Calculated properties

CHNH2(a) → CNH2(a) + H(a) on the Al-terminated (001) face of θ-CuAl2 by harmonic transition-state theory on r²SCAN+rVV10//rev-vdW-DF2 (remark: the same calculation in rev-vdW-DF2 missed its lab check on barriers) => log10 k_f(200 °C) in s⁻¹ -4.6, log10 k_f(300 °C) in s⁻¹ -1.3, log10 k_f(400 °C) in s⁻¹ 1.0, log10 of the reverse rate coefficient in s⁻¹ per surface site at 300 °C, for unit coverages of the reacting species 10.2